DFT results

Crystal	Symmetry	Case	Method	Remark	Result
antipolar orthorhombic (Pbca) ZrO2 with Lu on 12.5% of the cation sites and Ta on 12.5% of the cation sites	-	stress-free, one quasi-random Zr24Lu4Ta4O64 cell	HSE06 on r2SCAN+rVV10 geometries	not checked against measurements	calculated bandgap energy (counting any defect levels) 5.07 eV
a 5-atom W cluster on TiN(111), with a full layer of NH in the places of the next N	-	lowest flat-lying form	r2SCAN+rVV10	an idealized termination	minimum intra-cluster W-W bond length 2.34 Å; d_min(N_surf) 1.97 Å; Q_Bader of the cluster 2.09 e; net spin magnetization of the cluster by Hirshfeld partitioning 1.9 μ_B; cluster adhesion energy referenced to the unrelaxed gas-phase cluster in its supported shape (positive means bound) 5.42 eV
bixbyite In2O3	Ia-3	interstitial Mo	DD-RSH-CAM	a lower state may be missing; this method missed its lab check on levels	ZPL of the conduction-band-to-defect transition (initial charge state +5) 1.99 eV; lattice relaxation energy for electron capture by the +5 charge state 1.03 eV; mean energy of the phonons coupled to electron capture by a center of charge +5 74 meV; lower bound to the Huang-Rhys S factor for electron capture at a centre in charge state +5 13.9; classical barrier height Eb for radiationless electron capture at defect charge +5 0.23 eV; luminescence peak if a centre of charge +5 captures an electron radiatively 0.96 eV
monoclinic ZrO2	P21/c	Ir on Zr's site	DD-RSH-CAM	-	full width at half maximum of the emission band at 300 K for electron capture at charge 0 0.65 eV
W adatom on freestanding perfect graphene, biaxially stretched by 6%	-	-	HSE06+rVV10 on r2SCAN+rVV10 geometries	not checked against measurements; assumes that the spin changes freely	activation energy for penetration of the sheet from the site where it lands 1.70 eV
free-standing monolayer 1T-SnSe2	-	-	r2SCAN+rVV10 + spin-orbit coupling	-	calculated energy gap 1.08 eV
the gas-phase dissociative electron attachment e⁻ + ClF → Cl + F⁻	-	-	B2GP-PLYP-D3(BJ)//ωB97X-D3(BJ)	not checked against measurements	thermochemical threshold Eth(0 K) -0.93 eV
SiH2I2 adsorbed on freestanding monolayer h-BN	-	coverage 0.74 per nm², intact	ωB97M-V//r2SCAN+rVV10	not checked against measurements	adsorption energy E_ads (negative = exothermic) -0.49 eV